Simulation summary

Q: What does r²SCAN give for the zirconium silicide Zr10Si7 (P-31m, no. 162)?
A: The mean atomic volume is 19 A^3/atom.

Task: estimate the r²SCAN result for RaMg2(AsO4)2 (R-3, no. 148).
Answer: ΔE_hull 0.0 meV atom⁻¹, E_coh 4.91 eV per atom, density 5.22 g cm⁻³ and ΔE_f with SOC -2.341 eV per atom

Q: What does r²SCAN+U+rVV10 give for FeIBr (P-1)?
A: The electron m* at 10° relative to the a axis is 18 m_e, the effective electron mass along a direction 7° from [010] is 27 m_e and the electron m* at 12° relative to the a–b plane normal is 47 m_e.

Q: What does r²SCAN+rVV10 give for Rb8At3Br4 (C2/m, no. 12)?
A: The 4p-projected electron count per Rb site in the occupied bands is 6.0, the occupied Rb 4p band center relative to the Fermi level is -13.26 eV, the 6p-projected electron count per At site in the occupied bands is 5.7, the occupied At 6p band center relative to the Fermi level is -4.10 eV, the 4p-projected electron count per Br site in the occupied bands is 5.8 and the occupied Br 4p band center relative to the Fermi level is -4.67 eV.